DFT results

CsRbSn2O3 (R-3m) (-0.8% biaxial strain in the (10-10) plane) was studied in GGA-PBEsol, where its energy difference ΔE with respect to the unstrained lattice equals 0.542 meV atom⁻¹ and its mean in-plane normal stress in the tension-positive convention equals -0.450 GPa.

yttrium scandium indium nitride (YScIn2N4) (Pmm2) (-3% [001] uniaxial strain, lateral dimensions fixed) was studied in GGA-PBEsol, where its energy difference ΔE with respect to the unstrained lattice equals 12.66 meV atom⁻¹ and its σ_uniaxial (tensile > 0) equals -10.95 GPa.